crystal, case, method, remark, result
unsupported (011) thin film of polar orthorhombic HfO₂ (space group Pmn21) with a thickness of 8 metal-atom layers, "indexed with a = 3.4 Å, b = 5.1 Å, c = 3.8 Å, no adsorbates, positive and negative faces defined by the polarization of the unrelaxed slab", r2SCAN+rVV10, "not checked against measurements; the film left that phase as it relaxed, and what it became depends on the search; the phase may yet survive in DFT; a lower form may have been missed", "surface excess energy per unit area relative to the parent crystal, averaged over both sides 1.022 J/m2; E_rel (reference: bulk monoclinic P21/c) 283.1 meV per cation; difference in vacuum energy level, positively poled face minus negatively poled face 0.00 eV"
"freestanding (001)-oriented ZrO₂ thin film 6 cation layers thick, cut from the ferroelectric orthorhombic Pca2_1 phase", "polar axis c, with 2 × (OH⁻ added on the positive face and H⁺ added on the negative face) per 27 Å² cell, faces named by its polarization as cut", HSE06 on r2SCAN+rVV10 geometries, "not checked against measurements; the film left that phase as it relaxed, and what it became depends on the search", "slab energy in excess of the bulk crystal and free H₂O at 0 K, divided by the total area of both surfaces 0.214 J/m2; total energy referenced to the bulk monoclinic (P21/c) crystal and isolated H₂O molecules at T = 0 K 122.0 meV per cation"